Computed values

Task: estimate the r2SCAN result for the (110) surface of VTc (space group Pm-3m) (8.5 Å film).
Answer: work function φ 4.77 eV

Task: estimate the PET-OMat-S (machine-learned potential) result for Li substituting for Pd (next to 10 Pd and 2 Sn) in Pd5Sn (space group R32) (1 in 20).
Answer: substitution energy -0.79 eV

Task: estimate the rVV10 result for Cu2TeBr6 (space group R-3, rhombohedral) (remark: doubtful).
Answer: directionally averaged hole effective mass (harmonic mean) 1.986 mₑ

Task: estimate the PBEsol result for substitutional Sn on the Sb site in yttrium palladium antimonide (Y2Pd6Sb3) (space group P31m, trigonal) (1 out of 9).
Answer: substitution energy 0.08 eV

Q: What does HSE06 give for substitutional Sn on the As site in Cu3AsS4 (space group P-43m, cubic) (1 out of 4) (remark: doubtful: it includes the strain energy of another functional's geometry)?
A: The substitution energy is -1.08 eV.

Task: estimate the PBEsol result for a neutral Ga monovacancy (site 2 of 3) in Mg-Y-Ga compound MgY4Ga3 (space group P4/mmm, tetragonal) (32 atoms per supercell, pure elements as reference).
Answer: formation energy E_f 2.61 eV

Q: What does PBEsol give for calcium magnesium tantalum nitride (CaMgTaN3) (space group P21/m, monoclinic) (remark: doubtful)?
A: The ε∞ (isotropic average) is 8.830 and the zero-frequency electronic refractive index (directional average) is 2.972.

Task: estimate the HSEsol result for the (100) surface of AlSiP3 (space group Pnma) (8.8 Å film) (remark: doubtful: the cells may differ in a second way, such as a distortion that only some of them made, so their differences needn't come from the stated change).
Answer: theoretical smallest direct gap 1.274 eV

Task: estimate the r2SCAN result for Ga substituting for Zn (site 3 of 3) in YZn12 (space group C2/m) (1 in 24).
Answer: DOS within ~0.4 eV of EF 0.199 states/eV per atom

Task: estimate the PBEsol result for the (100) face of silver indium antimonide (AgIn5Sb) (space group I4mm, tetragonal) (6.6 Å thick film).
Answer: theoretical band-gap energy 0.00 eV

Task: estimate the LDA result for NbOBr2 (niobium oxydibromide) (space group C2, monoclinic) (remark: doubtful: it includes the strain energy of another functional's geometry).
Answer: E_f -1.94 eV per atom

Q: What does r2SCAN give for the (11-20) surface of YHfP2 (space group R-3m) (5.7 Å film)?
A: The average nearest-neighbor distance is 2.595 Å, the film thickness (nucleus to nucleus) is 4.008 Å and the shortest interatomic distance is 2.513 Å.

Task: estimate the HSE06 result for the Ca-Hf-Ni compound CaHfNi2 (space group P4/mmm, tetragonal) (remark: doubtful: it includes the strain energy of another functional's geometry).
Answer: E_f -0.28 eV per atom

Task: estimate the r²SCAN+SOC result for neutral antisite Ti on the Ta sublattice in titanium tantalum niobium carbide (TiTa2NbC4) (space group P4/mmm, tetragonal) (32 atoms per supercell, pure elements as reference).
Answer: formation energy E_f -0.71 eV

Q: What does SevenNet-l3i5+D3(BJ) (machine-learned potential) give for the (111) surface of Ca6Sn2O (space group Fm-3m) (22.5 Å film)?
A: The surface energy per unit area is 0.63 J/m².

Q: What does r2SCAN give for a neutral Si interstitial in Ti8PdSi2Sb4 (space group C2) (30-atom cell)?
A: The largest displacement of a host atom is 0.484 Å.

Q: What does optB88-vdW give for the (001) face of strontium lanthanum silicide (SrLaSi3) (space group Cmcm, orthorhombic) (14.1 Å thick film) (remark: doubtful: it includes the strain energy of another functional's geometry)?
A: The surface energy per unit area is 0.78 J/m².

Task: estimate the HSE06 result for Cs2Li2SiO4 (space group P-1).
Answer: theoretical band-gap energy 5.56 eV

Task: estimate the HSE06 result for CdNa2SiSe2S2 (space group C2, monoclinic).
Answer: theoretical band-gap energy 3.08 eV

Q: What does HISS give for the V-Cu compound V3Cu (space group Cmmm, orthorhombic)?
A: The DOS within ~0.2 eV of EF is 0.641 states/eV per atom and the average vF is 4.569 10⁵ m/s.

Q: What does r2SCAN give for the Fe-Pt compound Fe8Pt (space group I4/mmm, tetragonal)?
A: The cell volume per atom is 12.2 Å³/atom.

Q: What does HSE06+D3 give for HfPt2S2Se4 (space group C2/m)?
A: The unit cell dimension a is 13.81 Å, the unit-cell parameter b is 3.660 Å, the c is 8.193 Å, the D_calc is 7.911 g/cc, the average nearest-neighbor distance is 2.470 Å and the β (conventional cell) is 105.9 degrees.

Q: What does r2SCAN give for Te substituting for S (site 4 of 4) in MgZn2S2Se (space group P3m1) (1 in 16)?
A: The theoretical widest band gap in the vicinity of the Fermi level is 2.226 eV and the theoretical gap between the highest occupied and lowest unoccupied levels is 2.226 eV.

Q: What does sX-LDA give for the (100) face of AgIBr2 (space group C2/m, monoclinic) (14.7 Å thick film)?
A: The theoretical band-gap energy is 1.19 eV.